Calculated properties

With r2SCAN molecular dynamics, we obtain for the recoil ejection of H from the surface of germanium (100) (clean p(2×2) asymmetric-dimer starting surface, HF uptake 1.6 nm⁻²) (kick along the outward normal to the H atom, which has 1 H-Ge bond to the surface and lies 0.15 Å below the highest atom, 1.28 nm² cell at 0 K, one trajectory after a recoil of 3.278 eV) a spin moment inside the atomic spheres of the hydrogen at 2.28 fs of 0.00 μB, a spin moment inside the atomic spheres of the hydrogen at 5.35 fs of 0.00 μB, a spin moment inside the atomic spheres of the hydrogen at 9.99 fs of 0.33 μB and a spin moment inside the atomic spheres of the hydrogen at 16.62 fs of 0.37 μB.

With DFT-r2SCAN, we obtain for ceria (Fm-3m) (fluorite-type structure, in tension along [100], other stresses relaxed) (remark: run without spin, though a magnetic state lies lower at the highest stress; past the first instability in r2SCAN) a σ_true (tension, ε = 7.5%) of 22.0 GPa, a σ_true (tension, ε = 10%) of 28.6 GPa, a σ_true (tension, ε = 12.5%) of 35.0 GPa, a σ_true (tension, ε = 15%) of 41.0 GPa, a σ_true (tension, ε = 17.5%) of 46.6 GPa and a σ_true (tension, ε = 20%) of 51.7 GPa.

With rev-vdW-DF2, we obtain for a bilayer of GaSe-type Ga2SeTe (Se-Ga-Ga-Te from the bottom) on GaSe-type Ga2SeTe (Te-Ga-Ga-Se from the bottom) in AbbA BccB stacking (sites lettered from the bottom, anions in capitals) (remark: not checked against measurements) a valence band maximum with respect to the top-surface vacuum level of -5.163 eV and an E_CBM w.r.t. the vacuum above the top surface of -4.230 eV.

Calculations on the reaction SiH3Cl* → SiH2Cl* + H* on Si-terminated IrSi(011) (axes b < a < c) precovered with 4.4 PF3 per nm² (1.57 nm² cell) with RPBE//rev-vdW-DF2 (remark: the reactant is unbound in this method, so this means little) yield a barrier height from the adsorbed reactant to the transition state of 0.72 eV.

Calculations on an O atom (bonded to 1 Ga and 2 Zn; 2.83 Å from the defect) at interstitial H (charge +1; as a hydroxyl; nearest metals Zn at 2.5 Å, Ga at 2.5 Å, Zn at 2.5 Å, Zn at 2.6 Å and Zn at 2.7 Å) in a-GaZnO (Ga:Zn = 1:5) with DFT-r2SCAN (remark: such values missed their lab check; a learned potential made the glass) yield an oxygen-17 quadrupolar coupling C_Q of 4.14 MHz and an asymmetry parameter η of the electric field gradient tensor of 0.55.

With r2SCAN on HSE06 geometries, we obtain for Y on Sn's site in rutile SnO2 (P42/mnm) (charge +1, spin 1, about C2v symmetry, nucleus: Sn with 6 O at 1.99 to 2.16 Å, 2.16 Å from the atom with the most spin, mean of 2 alike) (remark: the isotropic part lacks core polarization) an isotropic ¹¹⁹Sn hyperfine coupling constant A_iso of 63.7 MHz and an anisotropic part (A∥ − a)/2 of the ¹¹⁹Sn hyperfine interaction of 2.68 MHz.

Calculations on gaseous P(OMe)2 (name: dimethoxophosphorus) with binary-encounter-Bethe (BEB) theory on Hartree-Fock orbitals with an ωB97M-V threshold (remark: this method missed its lab check) yield a peak electron-impact TICS of 11.4 Å².

Calculations on the gas-phase ligand exchange Ru(acac)2(CO)2 + AlCl3 → Ru(acac)Cl(CO)2 + Al(acac)Cl2 (acac: acetylacetonate) with ωB97M-V//ωB97X-D3(BJ) (remark: not checked against measurements) yield a relative enthalpy ΔH of the singlet TS in step 2 of 2 at 298 K (separated reactants as zero) of -132.0 kJ mol⁻¹.

With ωB97M-V/SMD//B3LYP-D4, we obtain for the first intermediate in the wet etching of silicon nitride by HF2⁻(aq), modeled as Si-N bond breaking in the Si(OH)3-NH2 cluster (no further explicit waters, etchant at 1 mol/L, associative path; at this point: adduct) a Wiberg bond index of the Si–N bond to the leaving group of 0.79, a charge of the central Si in Knizia's intrinsic atomic orbital scheme of 1.86 e, an IAO charge on the leaving N of -1.06 e and a Si-F WBO (newly formed bond) of 0.46.

Calculations on a C atom (bonded to H, O and 2 C) of intact adsorbed iPrOH on fluorinated m-HfO2(001) with 7.6 bridging F/nm² (coverage 0.95 per nm²) with HSE06 ΔSCF on r2SCAN+rVV10 geometries (remark: not checked against measurements; one of several forms of this termination; the surface is metastable, as it has a lower form) yield a ΔEB(C 1s) relative to C(H, O, 2 C) in gaseous iPrOH of 0.18 eV.

Calculations on the reaction Ru(C6H6)(tmm)* → Ru(tmm)* + C6H6* on Ru(0001) precovered with 10.1 H per nm² (1.59 nm² cell, tmm: trimethylenemethane) with r2SCAN+rVV10//rev-vdW-DF2 (remark: the same calculation in rev-vdW-DF2 missed its lab check on clean surfaces' barriers; the search may have missed a lower arrangement of the layer; any barrier to entering the layer is left out; DFT didn't follow the whole path) yield an apparent activation barrier, referenced to the gas-phase reactant of -0.80 eV.

With DFT (LDA), we obtain for tetragonal (P42/nmc) ZrO2 with Ho on 6.25% of the cation sites and compensating vacancies on 1.56% of the O sites (stress-free, one quasi-random Zr30Ho2O63 cell) (remark: not checked against measurements) a pseudocubic lattice parameter, shortest axis of 5.045 Å, a middle pseudocubic lattice parameter of 5.053 Å and a longest edge of the pseudocubic cell of 5.096 Å.

With detailed balance with unit sticking on rev-vdW-DF2, we obtain for PH3 on η2-CuAl(001), Al/Cu termination, axes chosen so that b < c < a (remark: this method missed its lab check on binding energies) a base-10 logarithm of the desorption rate constant in s⁻¹ at 200 °C of 8.7, a base-10 logarithm of the desorption rate constant in s⁻¹ at 300 °C of 9.7 and a base-10 logarithm of the desorption rate constant in s⁻¹ at 400 °C of 10.5.

Calculations on a surface Ta atom (bonded to H and 3 N; level with the adsorbate-free surface's top heavy atom) beside reacted MeOH (split into CH3O (on Ta) and H (on Ta)) on bare θ-TaN(0001), ending in Ta (coverage 1.12 per nm²) with r2SCAN ΔSCF on r2SCAN+rVV10 geometries (remark: its lab check passed, but had no case like this; the surface is metastable, as it has a lower form; its calibration, in a metal, may not carry over; other products may be lower) yield a Ta 4f7/2 binding energy (referenced to the Fermi level, calibrated to one measured line) of 22.56 eV.

Calculations on [Sn(C6H5O7)(OH)3]²⁻(aq) (octahedral, singlet, ligand bound by 1 alcohol O and 2 carboxyl O, protonated at carboxyl O; ligand, in any protonation state: citrate) with ωB97M-V/SMD//B3LYP-D4 with 12 explicit outer waters yield a total intrinsic atomic orbital (IAO) charge on the outer waters of -0.63 e.

With r2SCAN+rVV10, we obtain for freestanding 1T-ZrSe2 monolayer with one In adatom (remark: depends on the cell's size; not checked against measurements) a binding energy of the free neutral atom to the sheet (positive if bound) of 2.48 eV.

Calculations on ferroelectric orthorhombic (Pca2_1) HfO2 with 3.12% uncompensated oxygen vacancies (per O site) ((001) film at +2% biaxial strain, Hf32O62 cell, uniform polarization reversal through the tetragonal structure) with r2SCAN+rVV10 (remark: not checked against measurements; the tetragonal structure is no minimum here, so the path may pass by others) yield an energy of the switched state relative to the initial state, with the dopant sites unchanged of 0.0 meV per formula unit and a spontaneous polarisation along c, taken as half the switched charge of 48.8 μC cm⁻².

Calculations on the Al_In–Mo_In pair in bixbyite indium oxide (Ia-3) (charge +1, spin 1, on the In site with 6 O at a mean 2.18 Å and the In site with 6 O at a mean 2.19 Å, about C1 symmetry, nucleus: In with 6 O at 2.12 to 2.26 Å, 3.3 Å from the atom with the most spin) with PBEsol on HSE06 geometries (remark: not a gapped ground state in this method) yield an e²Qq/h of ¹¹⁵In of 140 MHz and an atomic spin population (Voronoi partitioning) of 0.014 electrons.

Calculations on the aqueous half-reaction [TiF3(OH)2]⁻ + e⁻ ⇌ [TiF3(OH)2]²⁻ with r2SCAN-D4/SMD//B3LYP-D4 with 12 explicit outer waters (remark: the method's mean absolute error on like measurements is 0.30 V) yield an E°_red (vs. SHE) of -1.35 V.

With HSE06 on r2SCAN geometries, we obtain for an In atom (bonded to 6 O; 3.85 Å from the defect) at interstitial H (charge -1; as a hydroxyl; nearest metals In at 2.4 Å, In at 2.6 Å, Zn at 2.7 Å, Zn at 2.7 Å and In at 2.8 Å) in amorphous In-Zn oxide (In:Zn = 2:1) (remark: such values missed their lab check, which had only other elements; a learned potential made the glass; it may ionize in a larger cell; metals trap two of the electrons, and in HSE06 such forms are almost never as stable as charge +1) a ¹¹⁵In quadrupolar coupling constant C_Q of -188 MHz.

Calculations on a Zn atom (bonded to 4 O; 3.57 Å from the defect) at an O vacancy (charge +2; the missing O was bonded to 3 In; nearest metals In at 2.2 Å, In at 2.5 Å, In at 3.1 Å, Ga at 3.5 Å and In at 3.5 Å) in a-InGaZnO (In:Ga:Zn = 3:1:1) with DFT-r2SCAN (remark: such values missed their lab check; a learned potential made the glass) yield an electric quadrupole interaction constant C_Q(⁶⁷Zn) of 24.2 MHz and an asymmetry parameter η of the electric field gradient tensor of 0.54.

With r2SCAN + Landauer transport, we obtain for Mn at the Σ7 (321)[-111] symmetric tilt grain boundary in fcc Cu (substituting for Cu, 4.18 solute atoms per nm²) (remark: this method missed its lab check on pure metals' clean boundaries; the solute changed the boundary's structure; the functionals differ widely on the added resistance; what a magnetic solute adds depends strongly on the functional; may not be converged) a spin-up specific resistance of 0.312 fΩ m² and a specific resistance of the spin-down channel of 0.522 fΩ m².

Calculations on Si-C bond rupture in the Si(OH)3-C6H5 model cluster by acid hydrolysis with H3O⁺(aq), representing a pristine or plasma-processed low-k film (3 further explicit waters, etchant at 1 mol/L, direct path with no adduct) with PBE0-D3(BJ)/SMD//B3LYP-D4 (remark: this method missed its lab check; the change with temperature is unreliable; probably too high, as the hydronium must stay beside the bond) yield a per-bond log10 TST rate (rate in s⁻¹) for 1 M etchant at T = 80 °C of -6.3 and a per-bond log10 TST rate (rate in s⁻¹) for 1 M etchant at T = 160 °C of -4.6.

Calculations on Ge-Ge scission by OH⁻(aq) (Ge model cluster: Ge(GeH3)(OH)2-GeH3) (1 further explicit water, etchant at 1 mol/L, associative path) with PBE0-D3(BJ)/SMD//B3LYP-D4 (remark: this method missed its lab check; with so few waters the separated reactants lie too high, so the etchant seems too reactive) yield a G_rel of the product complex (25 °C, reference: infinitely separated reactants) of -3.6 kJ mol⁻¹.

Calculations on the exchange reaction ZrHCl3(g) + SiH4(g) → ZrH2Cl2(g) + SiH3Cl(g) with ωB97X-D3(BJ) yield a molar activation entropy from infinitely separated reactants along the singlet reaction path at 1 bar and 298 K of -150.9 J/(mol K) and a zero-point energy correction to the activation enthalpy from separated reactants (singlet pathway) of 10.7 kJ mol⁻¹.

With HSE06 on r2SCAN geometries, we obtain for a Ga atom (neighbours O at 1.86, 1.86, 1.97 and 2.01 Å; nearest metal Ga at 2.66 Å; 1.8 Å from the defect) at an O vacancy with one H 3.0 Å away (charge 0; as H on metal; the missing O was bonded to 3 Ga; the metals nearest to the vacant site are Ga at 1.2 Å, Ga at 1.8 Å, Ga at 2.5 Å, Ga at 3.1 Å and Ga at 3.2 Å) in non-crystalline Ga2O3 (remark: a learned potential made the glass; this form is never the stable one in HSE06) a Ns↑ − Ns↓ in the atom's PAW sphere of 0.022 electrons, a p-projected spin density integrated over the atomic PAW sphere of 0.033 electrons and a net spin of d character in the atom's projector augmented-wave sphere of 0.022 electrons.

With PBEsol ΔSCF on r2SCAN+rVV10 geometries, we obtain for a C atom (bonded to H and 2 C, and to Zn of the surface) of intact adsorbed Pt(MeCp)Me3 on a-InGaZnO4 with OH coverage of 6.9 nm⁻² (coverage 0.86 per nm²) (remark: not checked against measurements; one small patch, and a learned potential made the glass; the surface is metastable, as it has a lower form; partly dissociated, with a bond stretched by over 18%; a bond of the surface opens) a core-level C 1s binding-energy shift (relative to C bonded to H, 2 C and Pt in gaseous Pt(MeCp)Me3, 1.41, 1.43 and 2.33 Å from its heavy neighbours) of -1.46 eV.

Calculations on the B_Ga–V_As pair in zinc-blende gallium arsenide (charge +3, atom: Ga with 3 As at 2.39 Å, 3.0 Å from the defect) with DFT-r2SCAN yield a Ga Bader charge q (ground state) of 0.62 e and a Bader charge difference Δq of Ga (defective minus pristine crystal) of -0.05 e.

With TASK on r2SCAN+rVV10 geometries, we obtain for 2H-MoS2 (P63/mmc) with N on 6.25% of the S sites (2.3×10²¹ cm⁻³) (bulk layered crystal, periodic array of neutral dopants, at the undoped r2SCAN+rVV10 lattice, no spin-orbit coupling) (remark: not checked against measurements; its carriers are neither clearly free nor bound) an energy of the conduction valley at K relative to the valley between Γ and K (undoped host) of -0.071 eV and a change on doping in the energy of the conduction valley at K relative to the valley between Γ and K of -0.260 eV.

Calculations on an O atom (bonded to 2 Ga and 1 Zn; 3.07 Å from the defect) at interstitial H (charge -1; as a hydroxyl; nearest metals Ga at 2.3 Å, Zn at 2.4 Å, Ga at 2.5 Å, Ga at 2.5 Å and Zn at 2.7 Å) in a-GaZnO (Ga:Zn = 2:1) with DFT-r2SCAN (remark: not checked against measurements; a learned potential made the glass; metals trap two of the electrons; includes a lasting rearrangement of the glass; without the cell's charged background, about 0.2 eV higher per unit of positive charge; with the core hole its sign may differ) yield an initial-state O 1s core-level binding energy shift relative to the O average in the defect-free film of -0.12 eV and an initial-state chemical shift of the O 1s XPS binding energy from the same atom's defect-free value of 0.51 eV.

Calculations on Ag substituting for Cu at the (211) twin boundary in θ-CuAl2 (substituting for Cu 0.5 Å from the boundary plane, one solute atom per 0.74 nm²) with DFT-r2SCAN (remark: not checked against measurements) yield an E_seg relative to a substitutional site in bulk CuAl2 (negative if bound) of -0.14 eV.

Calculations on a Si atom (in a molecule with no bond to the surface; bonded to 3 H and N) of intact adsorbed SiH3(NiPr2) on bare Ir(111) slab (coverage 0.98 per nm²) with r2SCAN on r2SCAN+rVV10 geometries (remark: at best metastable, as a reacted form is lower; the hole is probably overscreened in this small cell) yield a Bader charge of Si with the core hole (hole charge included) of 2.05 e and a core-hole-induced increase in the adsorbate's Bader electron count (overestimates CT) of 0.40.